Simulation summary

Calculations on the reaction Ge-H* + SiH3Me → Ge-SiH2Me* + H2 (SiH3Me = methylsilane) on Ge(100)-(2×1):H with one H per dimer atom (1.28 nm² cell) with r2SCAN+rVV10 (remark: other bonds change too) yield a H-H separation at the saddle point (bond formed in the reaction) of 0.84 angstrom, a d<sub>TS</sub>(Si–Ge) of the bond formed in the reaction of 3.71 angstrom, a Ge–H separation at the saddle point for the bond that breaks of 2.16 angstrom, a Si–H separation at the saddle point for the bond that breaks of 1.90 angstrom, a lower bound for the imaginary normal-mode frequency of the first-order saddle point of 396 cm⁻¹ and a ZPE(TS) − ZPE(separated reactants) of 0.00 eV. With r2SCAN+rVV10, we obtain for the reaction O-H* + SiH3Me → O-SiH2Me* + H2 (SiH3Me = methylsilane) on a-SiO<sub>2</sub> with a surface OH coverage of 4.1 per nm² (1.45 nm² cell) (remark: one patch of a glass that a learned potential made; the slab has a lower form) a H-H separation at the saddle point (bond formed in the reaction) of 1.03 angstrom, a d<sub>TS</sub>(Si–O) of the bond formed in the reaction of 1.84 angstrom, a d<sub>TS</sub>(H–O) of the bond formed in the reaction of 1.43 angstrom, an O-H interatomic distance at the TS geometry (shorter of two bonds broken in the reaction) of 1.06 angstrom, an oxygen–hydrogen distance in the transition state for the longer of the two such bonds broken in the reaction of 1.18 angstrom and a Si–H separation at the saddle point for the bond that breaks of 1.72 angstrom. With r2SCAN+rVV10, we obtain for the reaction SiH2* → Si* + H2(g) (elimination from an adsorbed fragment; the group's H leaves with one of its own H atoms) bridging neighbouring atoms of two dimers in one row (Si and Si) on Si(001)-(2×1) with all other surface sites capped by H (2.36 nm² cell) a d(H–H) at the TS (bond formed) of 1.05 angstrom, a transition-state interatomic distance of the Si–H bond broken in the reaction, smaller of two values of 1.59 angstrom, a transition-state interatomic distance of the Si–H bond broken in the reaction, larger of two values of 1.64 angstrom and a lower bound on the size of the imaginary frequency along the reaction coordinate at the TS of 908 cm⁻¹. Calculations on the reaction Si-H* + BuSH → Si-SBu* + H2 (BuSH = butanethiol) on Si0.5Ge0.5(100)-(2×1), with one H on each dimer atom (1.22 nm² cell) with r2SCAN+rVV10 (remark: one random arrangement of the alloy) yield a H-H separation at the saddle point (bond formed in the reaction) of 1.13 angstrom, a d<sub>TS</sub>(S–Si) of the bond formed in the reaction of 2.41 angstrom, a Si–H separation at the saddle point for the bond that breaks of 1.69 angstrom, a S–H separation at the saddle point for the bond that breaks of 1.56 angstrom and a lower bound for the imaginary normal-mode frequency of the first-order saddle point of 1163 cm⁻¹. Calculations on the reaction SiH3* + H* → SiH2* + H2(g) (elimination from an adsorbed fragment; the group's H leaves with the other site's H, and its Si atom bonds to that site) at two neighbouring atoms of a step's edge (C-SiH3 and C-H) on otherwise hydrogen-terminated 4H-SiC(0001) surface with steps one bilayer high (2.62 nm² cell) with r2SCAN+rVV10 yield a d(H–H) at the TS (bond formed) of 0.79 angstrom, a d(Si–C) at the TS (bond formed) of 3.14 angstrom, a R(Si-H) in the transition-state geometry, bond broken of 2.06 angstrom, a R(C-H) in the transition-state geometry, bond broken of 2.32 angstrom and a lower bound on the size of the imaginary frequency along the reaction coordinate at the TS of 541 cm⁻¹. Calculations on the reaction N-H* + SiH3(NiPr2) → N-SiH2(NiPr2)* + H2 (first ligand exchange) on β-Si<sub>3</sub>N<sub>4</sub>(0001) with NH<sub>2</sub> at 6.0 × 10¹⁴ cm⁻² and NH at 6.0 × 10¹⁴ cm⁻² (1.50 nm² cell) with r2SCAN+rVV10 yield a H-H distance at the transition state (a bond that the reaction forms) of 1.17 Å, a TS bond length of the new Si-N bond of 1.82 angstrom, a saddle-point distance R(N···H) of the bond broken in the reaction of 1.21 angstrom, a saddle-point distance R(Si···H) of the bond broken in the reaction of 1.88 angstrom and a lower limit for the imaginary reaction-coordinate frequency of the activated complex of 1190 cm⁻¹. With r2SCAN+rVV10, we obtain for the reaction H* + H* → H2(g) (recombinative desorption) at neighbouring atoms of two dimers in one row (Si-H and Si-H) on otherwise clean Si(001)-2×1 having one Sb atom as dimer partner of the first atom (2.36 nm² cell) (remark: a bare dimer is flat rather than buckled in some state) a d(H–H) at the TS (bond formed) of 0.81 angstrom, a transition-state interatomic distance of the Si–H bond broken in the reaction, smaller of two values of 2.20 angstrom, a transition-state interatomic distance of the Si–H bond broken in the reaction, larger of two values of 2.24 angstrom and a lower bound on the size of the imaginary frequency along the reaction coordinate at the TS of 293 cm⁻¹.